Simulation summary

At the PET-OMat-S (machine-learned potential) level, TaNb<sub>3</sub>CN<sub>3</sub> (space group P4mm) shows a wavenumber of the lowest-lying optical phonon at the Brillouin zone centre (negative if imaginary) of 78.36 cm⁻¹.